DFT results

r2SCAN predicts that AuFeI4 (I-4) (remark: not the ground state; without LO-TO splitting) has a highest zone-center phonon of 225 cm-1.

LDA predicts that NiSn (Pm-3m) (remark: without LO-TO splitting) has a highest zone-center phonon of 132 cm-1.

PBEsol gives CdSiO3 (R-3) (remark: without LO-TO splitting) a highest zone-center phonon of 758 cm-1.

LDA gives InSn (P4/mmm) (-1% uniaxial strain along [100]) (remark: doubtful: the k-mesh, or the interpolation on it, may be too coarse; without LO-TO splitting) a highest zone-center phonon of 94 cm-1.

PET-OMat-S (machine-learned potential) predicts that SrHfPtAs2 (I-4m2) (remark: without LO-TO splitting) has a highest zone-center phonon of 202 cm-1.

HSE06 predicts that CsLiNiF6 (P312) (on the lattice of CsLiPdF6) (remark: without LO-TO splitting) has a highest zone-center phonon of 657 cm-1.

r2SCAN gives CaMg2CdO4 (Cmmm) (+3% biaxial strain in the (001) plane, other dimensions held) (remark: without LO-TO splitting) a highest zone-center phonon of 544 cm-1.

PET-OMat-S (machine-learned potential) predicts that BaAl2TiO6 (R-3) (remark: without LO-TO splitting) has a highest zone-center phonon of 638 cm-1.